First-principles data

* tetragonal (P42/nmc) Hf0.25Zr0.75O2:Ca with Ca at a cation-site fraction of 3.12% and compensating V_O at an O-site fraction of 1.56%, fully relaxed Zr24Hf7CaO63 supercell, one special quasi-random structure: r2SCAN meta-GGA (remark: not checked against measurements) shortest lattice parameter of the pseudocubic cell 5.095 Å, median of the three pseudocubic lattice parameters 5.096 Å, largest pseudocubic lattice parameter 5.209 Å
* antipolar Pbca-ZrO2 with 6.25% of the host cations replaced by yttrium and 1.56% of the oxygen sites left vacant to compensate, Zr30Y2O63 SQS supercell, one configuration, matched to the polar phase's (001) plane at -3% biaxial strain, own lowest-energy orientation: DFT-LDA (remark: not checked against measurements) shortest lattice parameter of the pseudocubic cell 4.881 Å, median of the three pseudocubic lattice parameters 5.064 Å, largest pseudocubic lattice parameter 5.273 Å
* antipolar orthorhombic Pbca ZrO2 with a silicon cation fraction of 6.25%, Zr30Si2O64 SQS supercell, one configuration, matched to the polar phase's (001) plane at +1% biaxial strain, own lowest-energy orientation: DFT (PBEsol) (remark: not checked against measurements) shortest lattice parameter of the pseudocubic cell 4.951 Å, median of the three pseudocubic lattice parameters 5.089 Å, largest pseudocubic lattice parameter 5.343 Å
* Gd,Si-codoped t-ZrO2 (P42/nmc) with 12.5% Gd and 6.25% Si on the cation sublattice and 3.12% of O sites vacant for charge compensation, fully relaxed Zr26Gd4Si2O62 supercell, one special quasi-random structure: r2SCAN meta-GGA (remark: not checked against measurements; the tetragonal cell is distorted, and is tetragonal only on average) shortest lattice parameter of the pseudocubic cell 5.115 Å, median of the three pseudocubic lattice parameters 5.170 Å, largest pseudocubic lattice parameter 5.171 Å
* ZrO2:Ga,F (antipolar Pbca, Ga = 3.12% of cations, F = 1.56% of anions), fully relaxed Zr31GaO63F supercell, one special quasi-random structure: DFT (PBEsol) (remark: not checked against measurements) shortest lattice parameter of the pseudocubic cell 5.017 Å, median of the three pseudocubic lattice parameters 5.067 Å, largest pseudocubic lattice parameter 5.244 Å
* tetragonal (P42/nmc) Hf0.5Zr0.5O2:Y with Y at a cation-site fraction of 6.25% and compensating V_O at an O-site fraction of 1.56%, Hf15Zr15Y2O63 SQS supercell, one configuration, matched to the polar phase's (111) plane at -3% biaxial strain, own lowest-energy orientation: DFT-LDA (remark: not checked against measurements; the tetragonal cell is distorted, and is tetragonal only on average) shortest lattice parameter of the pseudocubic cell 5.032 Å, median of the three pseudocubic lattice parameters 5.049 Å, largest pseudocubic lattice parameter 5.120 Å
* tetragonal (P42/nmc) Hf0.5Zr0.5O2:Ba with Ba at a cation-site fraction of 3.12% and compensating V_O at an O-site fraction of 1.56%, Zr16Hf15BaO63 SQS supercell, one configuration, matched to the polar phase's (111) plane at +1% biaxial strain, own lowest-energy orientation: r2SCAN+rVV10 (remark: not checked against measurements; the tetragonal cell is distorted, and is tetragonal only on average) shortest lattice parameter of the pseudocubic cell 5.130 Å, median of the three pseudocubic lattice parameters 5.144 Å, largest pseudocubic lattice parameter 5.164 Å
* tetragonal (P42/nmc) Hf0.5Zr0.5O2:Sm with Sm at a cation-site fraction of 12.5% and compensating V_O at an O-site fraction of 3.12%, fully relaxed Hf14Zr14Sm4O62 supercell, one special quasi-random structure: DFT (PBEsol) (remark: not checked against measurements; the tetragonal cell is distorted, and is tetragonal only on average; nearer to cubic than to tetragonal) shortest lattice parameter of the pseudocubic cell 5.122 Å, median of the three pseudocubic lattice parameters 5.136 Å, largest pseudocubic lattice parameter 5.137 Å
* HfO2 (Pbcn, SG 60) with cadmium at 9.38% of cation sites, charge neutrality being kept by oxygen vacancies at 4.69% of oxygen sites, fully relaxed Hf29Cd3O61 supercell, one special quasi-random structure: r2SCAN meta-GGA (remark: not checked against measurements) shortest lattice parameter of the pseudocubic cell 4.923 Å, median of the three pseudocubic lattice parameters 5.268 Å, largest pseudocubic lattice parameter 5.756 Å
* O-deficient, Sr-doped monoclinic Hf0.5Zr0.5O2 (P21/c), 3.12% of cation sites holding Sr and 1.56% of O sites empty for charge neutrality, Zr16Hf15SrO63 SQS supercell, one configuration, matched to the polar phase's (001) plane at +3% biaxial strain, own lowest-energy orientation: DFT-LDA (remark: not checked against measurements) shortest lattice parameter of the pseudocubic cell 5.065 Å, median of the three pseudocubic lattice parameters 5.153 Å, largest pseudocubic lattice parameter 5.364 Å
* antipolar Pbca-ZrO2 with 12.5% of the host cations replaced by dysprosium and 3.12% of the oxygen sites left vacant to compensate, fully relaxed Zr28Dy4O62 supercell, one special quasi-random structure: r2SCAN meta-GGA (remark: not checked against measurements) shortest lattice parameter of the pseudocubic cell 5.097 Å, median of the three pseudocubic lattice parameters 5.160 Å, largest pseudocubic lattice parameter 5.288 Å
* P42/nmc-phase ZrO2 with 12.5% Si on the cation sublattice, dopants filling neighbouring cation planes one by one, the planes normal to the c axis of the polar phase, no applied stress or strain, modeled with a Zr28Si4O64 cell: r2SCAN meta-GGA (remark: not checked against measurements) shortest lattice parameter of the pseudocubic cell 5.024 Å, median of the three pseudocubic lattice parameters 5.048 Å, largest pseudocubic lattice parameter 5.254 Å